DFT results

Within r2SCAN meta-GGA, Hf5TaMo4Re2 in Amm2 is found to have a calculated energy band gap of 0.00 eV.